| formula | symmetry | case | functional | remark | isotropic ²⁹Si hyperfine coupling a [MHz] | axial ²⁹Si hyperfine coupling b (A∥ = a + 2b) [MHz] |
|---|---|---|---|---|---|---|
| diamond cubic Si | Fd-3m | interstitial vanadium (V, which isn't a vacancy), charge 0, spin 5/2, about Td symmetry, nucleus: Si with 4 Si at 2.31 to 2.35 Å, 4.8 Å from the atom with the most spin, mean of 4 alike | HSE06 | the ground state is unsure; the isotropic part lacks core polarization | -2.80 | 0.01 |
| 3C-silicon carbide | F-43m | H(i), 3C polytype, charge 0, spin 1/2, about Cs symmetry, nucleus: Si with 1 H at 1.66 Å and 3 C at 1.82 Å, with the most spin | HSE06 | this charge is never the stable one; the cell is far too small for this state; the isotropic part lacks core polarization | -43.7 | -19.3 |
| quartz (silica) | P3221 | Au(Si), charge 0, spin 1/2, about C1 symmetry, nucleus: Si with 4 O at 1.60 to 1.65 Å, 1.65 Å from the atom with the most spin | DD-PBE0 on HSE06 geometries | the isotropic part lacks core polarization | 19.2 | -0.40 |
| beta-Si3N4 | P63/m | interstitial Si, charge -3, spin 1/2, about C3h symmetry, nucleus: Si with 3 Si at 2.34 Å, part of the defect and with the most spin | HSE06 | the isotropic part lacks core polarization | -44.4 | -71.0 |
| zinc-blende Si0.5Ge0.5 | - | nearest-neighbor v(Si)–v(Ge) pair, an ordered alloy, charge -3, spin 1/2, about C1 symmetry, nucleus: Si with 3 Ge at 2.41 to 2.51 Å, 5.55 Å from the atom with the most spin | r²SCAN on HSE06 geometries | sensitive to the k-mesh; rough, as it's sensitive to the k-mesh; the isotropic part lacks core polarization | 33.3 | 0.35 |
| disilicon dinitride oxide (Si2N2O) | Cmc21 | Ge(Si), charge -1, spin 1/2, about C1 symmetry, nucleus: Si with 1 O at 1.61 Å and 3 N at 1.73 to 1.75 Å, 2.99 Å from the atom with the most spin | HSE06 | this charge is never the stable one; the isotropic part lacks core polarization | 11.2 | -0.98 |